First-principles data

formula & system & functional & remark & result \\
\hline
amorphous InGaZnO4 (cooled at 270 K/ps) & O atom (neighbours Zn at 1.93 Å (which has 4 O), Zn at 2.09 Å (4 O), In at 2.18 Å (4 O), In at 2.23 Å (6 O); 3.15 Å from the defect) at an O vacancy (charge 0; the missing O was bonded to 2 In and 1 Ga; nearest metals In at 1.7 Å, In at 1.8 Å, Ga at 2.4 Å, Ga at 3.5 Å and In at 3.7 Å) & HSE06 on r2SCAN geometries & such values missed their lab check; a learned potential made the glass; includes a lasting rearrangement of the glass & nuclear quadrupole coupling constant C_Q of ¹⁷O 2.44 MHz; quadrupolar asymmetry 0.52 \\
amorphous In-Ga-Zn-O (In:Ga:Zn = 2:2:1) & O atom (bonded to 1 In, 1 Ga and 2 Zn; 2.98 Å from the defect) at interstitial H (charge -1; as a hydroxyl; nearest metals In at 2.5 Å, In at 2.7 Å, Ga at 2.8 Å, In at 2.8 Å and In at 2.9 Å) & r2SCAN & such values missed their lab check; a learned potential made the glass; metals trap two of the electrons, and in HSE06 such forms are almost never as stable as charge +1 & nuclear quadrupole coupling constant C_Q of ¹⁷O 2.38 MHz; quadrupolar asymmetry 0.46 \\
non-crystalline In2O3 & O atom (bonded to 3 In; 2.81 Å from the defect) at interstitial H (charge -1; as a hydroxyl; nearest metals In at 2.6 Å, In at 2.7 Å, In at 3.0 Å, In at 3.1 Å and In at 3.2 Å) & LAK on r2SCAN geometries & such values missed their lab check; a learned potential made the glass; it may ionize in a larger cell; metals trap two of the electrons, and in HSE06 such forms are almost never as stable as charge +1; includes a lasting rearrangement of the glass & nuclear quadrupole coupling constant C_Q of ¹⁷O 4.91 MHz \\
amorphous Ga-Zn-O with Ga:Zn = 1:2 & O atom (bonded to 4 Zn at 2.01 to 2.04 Å), melt-quench model no. 1, without defects & LAK on r2SCAN geometries & such values missed their lab check; a learned potential made the glass & nuclear quadrupole coupling constant C_Q of ¹⁷O 3.27 MHz \\
amorphous In-Ga-Zn-O (In:Ga:Zn = 1:3:2) & O atom (bonded to 2 Ga and 1 Zn; 3.46 Å from the defect) at an O vacancy holding one H (charge -1; as H on metal; the missing O was bonded to 3 Ga; nearest metals Ga at 1.4 Å, In at 2.1 Å, Zn at 2.4 Å, Ga at 3.3 Å and Ga at 3.4 Å) & LAK on r2SCAN geometries & such values missed their lab check; a learned potential made the glass; metals trap two of the electrons, and in HSE06 such forms are almost never as stable as charge +1 & nuclear quadrupole coupling constant C_Q of ¹⁷O 5.14 MHz \\
amorphous In-Ga-O with In:Ga = 1:1 & O atom (bonded to 1 In and 2 Ga at 1.81 to 2.19 Å), melt-quench model no. 3, without defects & HSE06 on r2SCAN geometries & such values missed their lab check; a learned potential made the glass & nuclear quadrupole coupling constant C_Q of ¹⁷O 5.36 MHz \\
amorphous In-Ga-Zn-O (In:Ga:Zn = 4:1:1) & O atom (bonded to 2 In and 1 Ga at 1.90 to 2.13 Å), melt-quench model no. 1, without defects & HSE06 on r2SCAN geometries & such values missed their lab check; a learned potential made the glass & nuclear quadrupole coupling constant C_Q of ¹⁷O 4.96 MHz \\
amorphous In-Ga-O with In:Ga = 1:2 & O atom (bonded to 2 In and 2 Ga; 2.41 Å from the defect) at an O vacancy holding one H (charge -1; as H on metal; the missing O was bonded to 2 In and 1 Ga; nearest metals Ga at 1.5 Å, In at 2.0 Å, In at 2.4 Å, Ga at 3.0 Å and Ga at 3.4 Å) & r2SCAN & such values missed their lab check; a learned potential made the glass; metals trap two of the electrons, and in HSE06 such forms are almost never as stable as charge +1 & nuclear quadrupole coupling constant C_Q of ¹⁷O 2.71 MHz; quadrupolar asymmetry 0.69 \\